Simulation summary

YCd<sub>2</sub>SbO<sub>6</sub> (R3), +2.25% shear strain between [0001] and [11-20]; mBJ; calculated lowest direct band-gap energy E<sub>dir</sub> 3.873 eV
Mg2WO5 (Cmcm); r2SCAN+D3(BJ)-ATM; calculated lowest direct band-gap energy E<sub>dir</sub> 3.197 eV
Sb<sub>2</sub>SnSe<sub>5</sub> (P1), -2.4% biaxial strain in the (001) plane; HISS; calculated lowest direct band-gap energy E<sub>dir</sub> 2.486 eV
Cs<sub>2</sub>LiTlCl<sub>6</sub> (Fm-3m), +1.5% biaxial strain in the (001) plane, other dimensions held; DFT (PBEsol); calculated lowest direct band-gap energy E<sub>dir</sub> 1.574 eV
tetragonal barium peroxide (I4/mmm), -4.5% biaxial strain in the (110) plane; DFT (PBEsol); calculated lowest direct band-gap energy E<sub>dir</sub> 2.015 eV
InSbS<sub>3</sub> (C2/m), +0.5% biaxial strain in the (100) plane; HSE06+D3(BJ); calculated lowest direct band-gap energy E<sub>dir</sub> 1.862 eV; energy difference ΔE with respect to the unstrained lattice 0.436 meV/atom; mean in-plane normal stress in the tension-positive convention 0.597 GPa
CaAu<sub>2</sub>GeS<sub>4</sub> (I222), on the lattice of CaAg2GeS4; HSE06 hybrid DFT; calculated lowest direct band-gap energy E<sub>dir</sub> 1.230 eV
In3N2P (P31m); r2SCANh; calculated lowest direct band-gap energy E<sub>dir</sub> 0.187 eV
CdZn<sub>2</sub>SSe<sub>2</sub> (Imm2); PBE0; calculated lowest direct band-gap energy E<sub>dir</sub> 2.739 eV
SrCaMgS<sub>3</sub> (C2/c); DFT (PBEsol); calculated lowest direct band-gap energy E<sub>dir</sub> 2.937 eV
cubic calcium metasilicate perovskite (Pm-3m), +4.5% biaxial strain in the (110) plane, other dimensions held; HSE06 hybrid DFT; calculated lowest direct band-gap energy E<sub>dir</sub> 5.262 eV; energy difference ΔE with respect to the unstrained lattice 63.08 meV/atom; mean in-plane normal stress in the tension-positive convention 22.30 GPa
Ga3Al2AsSb4 (Imm2), -0.75% uniaxial strain along [010]; DFT (PBEsol); calculated lowest direct band-gap energy E<sub>dir</sub> 0.259 eV
GaNbO4 (P21212), on the lattice of AlNbO4; evGW0@r2SCAN; calculated lowest direct band-gap energy E<sub>dir</sub> 4.050 eV
Ga2AlPSb2 (Imm2); GW (G0W0@r2SCAN); calculated lowest direct band-gap energy E<sub>dir</sub> 1.067 eV
HfSnPtSe<sub>6</sub> (Cm); evGW@r2SCAN; calculated lowest direct band-gap energy E<sub>dir</sub> 1.931 eV
RaPdBr<sub>6</sub> (R-3m); PBE0-1/3; calculated lowest direct band-gap energy E<sub>dir</sub> 2.449 eV